mTASK gives AuRbS2 (P4/mbm, No. 127) (remark: doubtful) a harmonic mean of the directional hole effective masses of 1.132 m_0.
PBEsol predicts that Ta5Fe (P4/mmm) has a transverse acoustic velocity vT in polycrystalline form of 2.071 km/s and a θD^el of 273.1 K.
r²SCAN+D4+SOC predicts that In3AlBi4 (P-4m2) has a cell volume per atom of 37 Å^3/atom.
HSE06+D3(BJ) predicts that AuAgS2 (C2/m, No. 12) has an incompressibility of 46 GPa.
PBEsol predicts that In2SnS (I-42d) has an E_f of -0.2 eV per atom.
HSE06 gives W2N (P63/mmc, No. 194) a cell volume per atom of 12 Å^3/atom.
r²SCAN gives WCrV (Fmm2, No. 42) a cell volume per atom of 13 Å^3/atom.
TM gives Ga2FeTe4 (P-42m, No. 111) (remark: not the ground state) a magnetization M of 0.6 Bohr magnetons per atom.